First-principles data

1. a bilayer of BiTeI (Te-Bi-I from the bottom) sliding from AbC AcB to AbC BaC stacking, sites lettered from the bottom, anions in capitals: DFT-LDA (remark: not checked against measurements) peak interlayer shear stress (out of AbC BaC stacking) 362 MPa
2. As replacing Si at the NiSi2(111)/TiN(111) coincidence interface (Si-terminated NiSi2, Ti-terminated TiN), one solute atom per 0.88 nm², matched at 7:12 surface cells, rotated by 10.9°, TiN strained by -2.8% and -2.8%: r²SCAN (remark: not checked against measurements; an idealized interface, with no sites tried inside the TiN; the conductor would break within itself first) free-surface segregation energy from a substitutional site in bulk NiSi2 (negative if bound) (solute on the TiN fracture surface) -2.35 eV
3. ZnEt2 adsorbed on GaAs(100)-(2×2), ending in As-S pairs, coverage 0.78 per nm², intact: r2SCAN+rVV10 (remark: at best metastable, as a reacted form is lower in r2SCAN+rVV10) deformation energy of the surface 0.01 eV, deformation energy of the adsorbate 0.03 eV, interaction energy of the deformed adsorbate and surface -0.89 eV, nonlocal dispersion term of the adsorption energy -0.45 eV
4. the Σ51 (551)[1-10] symmetric tilt grain boundary in fcc Cu, pulled along its normal at 0 K with the lateral lattice held, 48-site bicrystal 2.5 Å across at its narrowest with boundaries 12 Å apart, 450 eV cutoff, strain counted from the clean bicrystal's length, tension positive: RPBE normal stress (at 18% strain) 13.3 GPa, normal stress (at 21% strain) 14.3 GPa, normal stress (at 21.75% strain) 14.5 GPa
5. germanium grain-boundary diffusion along the CSL Σ5 (210)[001] symmetric tilt boundary in face-centred cubic iridium: GGA-PBEsol (remark: the same calculation in r2SCAN missed its lab check) activation energy including any defect formation (along [001]) 2.46 eV, activation energy including any defect formation (along [1-20]) 3.36 eV, activation energy in the easiest direction minus the bulk's -1.42 eV, activation energy in the easiest direction minus the bulk's, plus the segregation energy -2.68 eV
6. short-circuited metal-insulator-metal stack (metal: Pt(111), insulator: wurtzite AlN(0001)), 8 cation planes thick, fcc Pt strained to fit the film, abrupt single-domain model, with 1 N added for each outermost cation at its top interface: TASK on r2SCAN+rVV10 geometries (remark: not checked against measurements; an electrode reconstructed; such voltages were far off in lab checks, mostly with the wrong sign) built-in voltage (top electron barrier minus bottom, at zero displacement field) -0.35 V
7. wurtzite AlN, gallium–lithium complex (Ga_Al–Li_Al), charge +1, spin 3/2, about Cs symmetry, nucleus: N with 3 Al at 1.87 Å and 1 Li at 2.01 Å, 3.28 Å from the atom with the most spin: HSE isotropic ¹⁴N hyperfine coupling a 5.51 MHz, axial ¹⁴N hyperfine coupling b (A∥ = a + 2b) 3.58 MHz, quadrupole coupling eQVzz/h of ¹⁴N 1.40 MHz, field-gradient asymmetry η 0.01, net spin on the atom (in its Voronoi cell) 0.259 electrons, net s spin on the atom (in its PAW sphere) 0.009 electrons
8. reaction Al(C2H5)(MeCp)* → Al(MeCp)* + C2H5* on Al-terminated D023-ZrAl3(110): rev-vdW-DF2 (remark: this method missed its lab check) activation barrier from the adsorbed reactant 0.09 eV
9. the aqueous equilibrium [Ce(C2H4NO2)2(H2O)5]⁺ ⇌ [Ce(C2H4NO2)2(OH)(H2O)3] + H2O + H⁺, ligand, in any protonation state: glycinate: r2SCAN-D4/SMD//B3LYP-D4 with 12 explicit outer waters (remark: the same calculation in ωB97M-V/SMD missed its lab check; the method's mean absolute error on like measurements is 2.6 log units; Ce's f orbital was held fixed, which can move it by several kJ/mol) pKa at 25 °C 11.9
10. a free-standing (100) film of 6 cation layers cut from rutile (P42/mnm) GeO2, 2×2 cell, with 5 H2O taken up on each face per 51 Å² cell: one-shot HSE06 on r2SCAN+rVV10 orbitals and geometries (remark: not checked against measurements) energy relative to the bulk rutile (P42/mnm) phase and free H2O at 0 K -60.4 meV per cation
11. B on Si's site near the interface of pseudomorphic Si0.75Ge0.25 on Si(001), 2.1 Å into the Si0.75Ge0.25 from interface 1, at a site bonded to 4 Si, Fermi level at the VBM of Si0.75Ge0.25, against α-rhombohedral B and Si: HISS (remark: one site in one model; not checked against measurements) formation energy (charge -1) 1.37 eV
12. Al1 Os1 (Pm-3m), cobalt diffusion by exchange with a vacancy, on Os's site, paired with a vacancy of Os: PBEsol on r2SCAN geometries (remark: not checked against measurements) solute-vacancy binding energy (positive if they attract) 0.06 eV
13. MoI4 on tetragonal MoSi2(112), Si-terminated, precovered with N(CH3)2 (4.0 nm⁻²), 1.24 nm² cell: optB88-vdW//rev-vdW-DF2 (remark: the same calculation in rev-vdW-DF2 missed its lab check on clean surfaces; it may split as it lands; an adsorbed state may be short-lived; it binds differently on the clean surface) change in adsorption energy from the clean surface (positive if weaker) 2.57 eV
14. free-standing TiO2 in the rutile structure (P42/mnm, (110) slab, thickness = 6 cation layers), 2×1 cell, bare, doped with 1 Ge for Ti per 38 Å² cell, dopants in the outermost cation layer: r2SCAN+rVV10 (remark: not checked against measurements) solution energy (taking up rutile GeO2 and giving off rutile TiO2) 0.255 eV per Ge, change on doping in the vacuum-level step (face near the dopants minus far face) 0.02 eV
15. Mg (P63/mmc), cleavage on the (11-20) plane, with a stepped cut in a cell of 5.14 × 10.99 Å: r²SCAN (remark: not checked against measurements) relaxed work of separation (both faces together, for the lowest structure found in r2SCAN) 1.623 J/m²
16. interstitially incorporated Co in amorphous Al3O3N, charge -1, Fermi level at mid-gap, mean over cells' lowest sites: HSE06 on r2SCAN geometries (remark: not checked against measurements; a learned potential made the glass) solution energy (against a free Co atom) 0.83 eV
17. pristine C54 TiSi2(001), Zn atom (bonded to 2 C, and to 2 Si and 2 Ti of the surface) of intact adsorbed ZnMe2, coverage 0.64 per nm²: PBEsol ΔSCF on r2SCAN+rVV10 geometries (remark: its lab check passed, but had no case like this; the thin slab distorts; the surface is metastable, as it has a lower form; its calibration, in a metal, may not carry over) core-level Zn 2p3/2 binding energy (from the Fermi level, calibrated to one measured line) 1021.58 eV
18. α-cristobalite SiO2(101) with 4.9 NH2 per 100 Å², etch step (*O)3Si(OH) + H2O(g) + H2O(g) → (*O)2Si(OH)2 + *OH + H2O(g) (H2O breaking the Si-O back bond, with a second H2O as the proton's relay), 1.63 nm² cell: HSE06-D3(BJ)//r2SCAN+rVV10 with a CCSD(T) cluster correction (remark: r2SCAN+rVV10 missed its lab check on barriers; a better way to the gas may need less; a lower path may exist; the surface is metastable, as it has a lower form) overall barrier (largest rise from any state to a later one, desorption included) 1.94 eV
19. Nb at the Σ7 (0001) twist boundary in hexagonal close-packed Ru, one solute atom per 1.33 nm²: r²SCAN (remark: this method missed its lab check) segregation energy from a substitutional site in bulk Ru (negative if bound) (most stable site) -0.35 eV
20. a free-standing (100) film of 6 cation layers cut from cubic (Fm-3m) HfO2, with 2 H2O taken up on each face per 25 Å² cell: PBEsol on r2SCAN+rVV10 geometries (remark: not checked against measurements; the film left that phase as it relaxed, and what it became depends on the search) excess energy per surface area (mean of both faces, relative to the crystal and free H2O at 0 K) -0.620 J/m², energy relative to the bulk monoclinic (P21/c) phase and free H2O at 0 K 39.7 meV per cation
21. O in-diffusion at Co/Si-terminated CoSi(100), the most weakly bound atom of an adsorbed layer of 5.1 O atoms/nm² (4 per cell), with the others left on the surface, from its most stable site on the surface to that up to 2.15 Å deep: BEEF-vdW on rescaled rev-vdW-DF2 geometries (remark: not checked against measurements; the saddle leads to a state with another adatom moved) overall barrier (without zero-point energy) 1.89 eV
22. lone Ta atom adsorbed on Al(111) with both in-plane lattice constants expanded by 1.5%: transition-state theory on r2SCAN+rVV10 (remark: not checked against measurements; the adatom is metastable, as it's lower once it enters or rearranges the surface; the prefactor is assumed, and may be tenfold off) rate per path of exchange with a surface atom (25 °C) 7.8e+08 s⁻¹, rate per path of exchange with a surface atom (100 °C) 3.8e+09 s⁻¹, rate per path of exchange with a surface atom (250 °C) 2.4e+10 s⁻¹, rate per path of exchange with a surface atom (400 °C) 6.5e+10 s⁻¹
23. Si3N4 (amorphous, surface NH2: 4.3 nm⁻², surface NH: 4.3 nm⁻²), band of the rock of CH3 bonded to Si (the 3rd highest in wavenumber of 4 such; one mode per cell) at the reacting site after the step N-H* + SiMe3(NMe2) → N-SiMe3* + HNMe2, 1.2 nm² cell: r2SCAN+rVV10 (remark: not checked against measurements; one small patch, and a learned potential made the glass; the product may have lower forms) infrared intensity (per cell, field normal to the surface) 0.4 km/mol
24. homogeneous gas reaction of Pt(PF3)3 with N2O yielding PtO(PF3)3 and N2 by transfer of an oxygen atom: transition-state theory with Eckart tunneling on ωB97M-V//ωB97X-D3(BJ) (remark: this method missed its lab check on rates; needs a change of spin, so may be far slower; a path in another spin may be far faster; strong spin-orbit coupling is left out; a far lower saddle may exist) log10 of the reaction probability per collision (100 °C, triplet path, high-pressure limit) -42.6, log10 of the reaction probability per collision (200 °C, triplet path, high-pressure limit) -34.3, log10 of the reaction probability per collision (300 °C, triplet path, high-pressure limit) -28.9, log10 of the reaction probability per collision (400 °C, triplet path, high-pressure limit) -25.1
25. CH3C adsorbed on Rh(100), 1.16 nm² cell: RPBE//rev-vdW-DF2 (remark: the surface itself rearranges; a forced packing, past saturation) mean formation energy per adsorbate (13.8 per nm², against CH4(g) and H2(g)) 3.96 eV
26. SiH3N(CH3)2 adsorbed on Si-terminated PtSi(011) (axes b < a < c) precovered with 6.3 Cl per nm², 1.58 nm² cell: RPBE//rev-vdW-DF2 (remark: the same calculation in rev-vdW-DF2 missed its lab check on clean surfaces) adsorption energy (negative if bound) 0.30 eV
27. freestanding (100)-oriented nonpolar Pbcn Hf0.5Zr0.5O2 thin film with a thickness of 6 cation layers, indexed on a 4.9 × 5.7 × 5.2 Å cell, Hf and Zr in alternate planes, with 1 HF taken up on each face per 30 Å² cell: r2SCAN+rVV10 (remark: not checked against measurements; sensitive to the arrangement of H; the k-mesh can miss a band edge) ionisation energy (mean of both faces) 8.11 eV, electron affinity (mean of both faces) 3.17 eV, theoretical band gap (counting any surface states) 4.95 eV
28. freestanding (001)-oriented monoclinic ZrO2 (P21/c) thin film with a thickness of 6 cation layers, 2×1 cell, bare, doped with 2 N for O and 1 O vacancy per 54 Å² cell, dopants in the second cation layer: LDA on r2SCAN+rVV10 geometries (remark: the same calculation in r2SCAN+rVV10 missed its lab check; includes a move of the O vacancy to the surface; the doped film is only metastable with the dopants in the middle) segregation energy from the film's middle (negative if favorable) -0.248 eV per N
29. inward migration of S at the (0001) surface of ferromagnetic Co, 2.1 S atoms/nm², from its most stable site on the surface to that 2.15 to 4.3 Å deep: r2SCAN+rVV10 + harmonic transition-state theory on rescaled rev-vdW-DF2 geometries and vibrations (remark: not checked against measurements; the saddle leads to a state with a displaced host atom) log10 of the rate constant in s⁻¹ (200 °C) -38.6, log10 of the rate constant in s⁻¹ (300 °C) -29.7, log10 of the rate constant in s⁻¹ (400 °C) -23.4
30. F-exchanged Si(100)-(2×1):Br (one Br per dimer atom) with 0.8 Br per nm² converted to F, reaction Br(surface) + HF(g) → F(surface) + HBr(g), 1.18 nm² cell: RPBE//r2SCAN+rVV10 (remark: r2SCAN+rVV10 missed its lab check on metals) mean reaction energy (from zero up to this coverage) -0.38 eV
31. wurtzite GaN, gold interstitial defect (Au_i), charge +2, spin 1/2, about Cs symmetry, nucleus: N with 2 Ga at 1.89 Å and 1 Au at 1.90 Å, with the most spin: PBEsol on HSE06 geometries isotropic ¹⁴N hyperfine coupling a 18.7 MHz, axial ¹⁴N hyperfine coupling b (A∥ = a + 2b) 28.9 MHz, quadrupole coupling eQVzz/h of ¹⁴N 2.59 MHz, net spin on the atom (in its Voronoi cell) 0.598 electrons
32. cristobalite-like GeSe2 (I-42d), platinum interstitial defect (Pt_i): DD-RSH-CAM (remark: a lower state may be missing; a charge may not be stable; a further charge may be stable; this method missed its lab check) lowest stable charge -4 e